Simulation summary

free-standing (101) slab of tetragonal (P42/nmc) ZrO₂ with 8 cation layers, indexing cell: 3.6 × 3.6 × 5.2 Å, surface substitution: O → 2 F, count on each face: 4 per 45 Å² cell / r²SCAN+rVV10 (remark: not checked against measurements; it may have no barrier to the lower form; only metastable) / effective coordination number in cation layer 7 (counted from the face with the higher vacuum level) 6.5 / effective coordination number in cation layer 8 (counted from the face with the higher vacuum level) 6.3